In2Ga3Al3As8 (P3m1), P3m1 order with 20% unlike pairs
functional: HSE12s
calculated smallest valence-to-conduction band gap at the same k-point: 1.225 eV

CdB2GeO6 (R-3, #148)
functional: HLE16
conduction-band effective mass: 0.60 mₑ

Ce2CuRuSi2 (P-4m2)
functional: MACE-MPA-0 (machine-learned potential)
volume per atom: 19.4 A^3/atom

hexagonal FeGe (P6/mmm), +2.4% uniaxial strain along [11-20], other dimensions held
functional: PBEsol
mean nearest-neighbour (NN) spacing: 2.459 Å
shortest Ge nearest-neighbour distance: 2.455 Å
longest Ge–neighbour distance in the first coordination sphere: 2.516 Å

InScAl2N4 (I-4m2)
functional: optB86b-vdW
remark: doubtful
hole eff. mass (directional harmonic avg.): 0.600 mₑ

MoW2S4Se2 (P-3m1, #164)
functional: rev-vdW-DF2
volume per atom: 18.7 A^3/atom

SnSTe (Pmna)
functional: r²SCAN+rVV10
volume per atom: 30.1 A^3/atom

C15 ZrCr2 (Fd-3m)
functional: MACE-MPA-0 (machine-learned potential)
lowest ω_opt(Γ) (< 0 if imaginary): 177.4 cm-1

wolframite-type GaTaO4 (P2/c, #13)
functional: r2SCAN
conduction-band effective mass: 0.92 mₑ

CuMoO4 (C2/c, #15)
functional: vdW-DF
net magnetic moment μ: 0.15 μ_B/atom

Cs2NiRhS4 (P2/c, #13), -3% uniaxial strain along [010]
functional: HSE06
highest spin magnetic moment among all atomic sites: 1.241 μB
energy relative to the unstrained structure: 6.953 meV/atom
uniaxial stress (+ tensile, − compressive): -3.345 GPa

LaCmBr3Cl3 (P-6, #174), -3% uniaxial strain along [11-20]
functional: r2SCAN
net magnetic moment μ: 0.88 μ_B/atom

Y2Co5Sb2 (P4/mmm, #123)
functional: LDA
remark: without LO-TO splitting
highest optical phonon frequency at Γ: 284 cm-1

ordered Cd0.25Mg0.75O (R-3m, #166)
functional: vdW-DF-C09
remark: doubtful: it includes the strain energy of another functional's geometry
E_f: -2.54 eV/atom

C6H4F8N2O6 (P-1, #2), -1.5% uniaxial strain along [100], other dimensions held
functional: HSE06+D3
calculated bandgap energy: 6.32 eV

ordered Ba0.5Ca0.5Ta0.5Nb0.5O3 (F-43m, #216)
functional: LDA
volume per atom: 12.8 A^3/atom

K2LiAg3V2O8 (P-4, #81), -1% biaxial strain in the (001) plane
functional: HSE06
calculated bandgap energy: 3.25 eV

InPSTe2 (Imm2, #44), at 1 GPa
functional: LDA
remark: doubtful
DOS within ~0.2 eV of EF: 0.396 states/eV per atom

CoNiPt2 (P-6m2)
functional: r2SCAN
net magnetic moment μ: 0.88 μ_B/atom

ordered Ag2Si0.5Ge0.5SeTe2 (Cm, #8)
functional: r2SCAN
a-axis length: 7.509 Å
lattice parameter b: 13.19 Å
lattice constant c: 6.995 Å
density ρ: 5.756 g/cm³
mean nearest-neighbour (NN) spacing: 2.532 Å
∠(a, c) of the conventional cell: 90.80 °

Ba2Pt3CuSn4 (P-4m2, #115), at 1 GPa
functional: r2SCAN
a-axis length: 4.732 Å
lattice constant c: 10.64 Å
density ρ: 9.750 g/cm³
mean nearest-neighbour (NN) spacing: 2.864 Å
shortest Ba nearest-neighbour distance: 3.519 Å
longest Ba–neighbour distance in the first coordination sphere: 4.046 Å

YAgSe2 (R-3m)
functional: SevenNet-0 (machine-learned potential)
volume per atom: 24.4 A^3/atom

Cu2ZnGeSTe3 (Amm2, #38), at 6 GPa
functional: r2SCAN
longest S–neighbour distance in the first coordination sphere: 2.362 Å
ΔV/V0: -8.171 %

PbZnSe2 (Pmmn, #59)
functional: vdW-DF3-opt2
volume per atom: 26.9 A^3/atom